First-principles data

Task: estimate the r²SCAN result for Y4Zn3Ga (#166).
Answer: spin polarisation of the current, negative for the minority spin 0.00 %, lowest plasma frequency of any direction 3.50 eV, highest plasma frequency of any direction 3.59 eV, resistivity times mean free path 15.4 10⁻¹⁶ Ω m², resistivity times mean free path, along the best axis 15.3 10⁻¹⁶ Ω m² and resistivity times mean free path, along the worst axis 15.8 10⁻¹⁶ Ω m²

Q: What does r²SCAN give for CsTa2RuTe2Se (#11)?
A: The spin polarisation of the current, negative for the minority spin is 0.00 %, the lowest plasma frequency of any direction is 0.21 eV, the highest plasma frequency in r2SCAN is 2.55 eV, the resistivity times mean free path is 81.8 10⁻¹⁶ Ω m², the resistivity times mean free path, along the best axis is 29.0 10⁻¹⁶ Ω m² and the root-mean-square Fermi velocity is 3.27 10⁵ m/s.

Task: estimate the r²SCAN+rVV10 result for NbNi4P16 (#15).
Answer: spin polarisation of the current, negative for the minority spin 0.00 %, root-mean-square Fermi velocity 2.31 10⁵ m/s, lowest plasma frequency of any direction 1.24 eV, resistivity times mean free path 45.3 10⁻¹⁶ Ω m², resistivity times mean free path, along the best axis 33.4 10⁻¹⁶ Ω m² and resistivity times mean free path, along the worst axis 70.4 10⁻¹⁶ Ω m²

Q: What does r²SCAN give for InNb2O4F2 (#141)?
A: The spin polarisation of the current, negative for the minority spin is 100 %, the lowest plasma frequency of any direction is 1.40 eV, the highest plasma frequency of any direction is 2.04 eV, the resistivity times mean free path is 48.8 10⁻¹⁶ Ω m², the resistivity times mean free path, along the best axis is 36.1 10⁻¹⁶ Ω m² and the resistivity times mean free path, along the worst axis is 59.2 10⁻¹⁶ Ω m².

Task: estimate the r²SCAN result for CsCl-type TaMo.
Answer: spin polarisation of the current, negative for the minority spin 0.00 %, lowest plasma frequency of any direction 8.08 eV, highest plasma frequency of any direction 8.08 eV, resistivity times mean free path 6.9 10⁻¹⁶ Ω m², resistivity times mean free path, along the best axis 6.9 10⁻¹⁶ Ω m² and resistivity times mean free path, along the worst axis 6.9 10⁻¹⁶ Ω m²

Q: What does r²SCAN give for Pa3Tc2CoSn3 (#189)?
A: The spin polarisation of the current, negative for the minority spin is 0.00 %, the lowest plasma frequency of any direction is 1.58 eV, the highest plasma frequency of any direction is 2.80 eV, the resistivity times mean free path is 32.4 10⁻¹⁶ Ω m², the resistivity times mean free path, along the best axis is 21.0 10⁻¹⁶ Ω m² and the resistivity times mean free path, along the worst axis is 44.6 10⁻¹⁶ Ω m².

Task: estimate the r²SCAN result for Lu2CN (#166).
Answer: spin polarisation of the current, negative for the minority spin -23 %, lowest plasma frequency of any direction 3.89 eV, highest plasma frequency of any direction 5.06 eV, resistivity times mean free path 11.7 10⁻¹⁶ Ω m², resistivity times mean free path, along the best axis 10.1 10⁻¹⁶ Ω m² and resistivity times mean free path, along the worst axis 17.5 10⁻¹⁶ Ω m²

Q: What does r²SCAN give for Cu2Si2As3P (#35)?
A: The spin polarisation of the current, negative for the minority spin is 0.00 %, the lowest plasma frequency of any direction is 2.40 eV, the highest plasma frequency of any direction is 4.33 eV, the resistivity times mean free path is 21.5 10⁻¹⁶ Ω m², the resistivity times mean free path, along the best axis is 16.6 10⁻¹⁶ Ω m² and the resistivity times mean free path, along the worst axis is 40.2 10⁻¹⁶ Ω m².